First-principles data

Q: What does MACE-MPA-0+D3(BJ) (machine-learned potential) give for InSbSeTe2 (space group C2/m) (ε = +3% along [010], all other strain components zero) (remark: without LO-TO splitting)?
A: The highest zone-center phonon is 165 cm⁻¹.

Q: What does MACE-MPA-0 (machine-learned potential) give for CrRh4 (space group I4/mmm)?
A: The volume is 13.8 Å³ per atom.

Q: What does hybrid DFT (HSE06) give for InW2Si3 (space group P4mm) (remark: doubtful: it includes the strain energy of another functional's geometry)?
A: The formation energy is -0.04 eV per atom.

Q: What does AK13 give for CaGa2S2Te2 (space group C2)?
A: The electron effective mass is 0.85 electron masses.